Computed values

formula & symmetry & functional & frequency of the lowest Γ-point optical mode (negative values denote imaginary frequencies) [1/cm] \\
\hline
Tl3Ga3S3Te2Se & P31m, trigonal & SevenNet-0+D3(BJ) (machine-learned potential) & 29.54 \\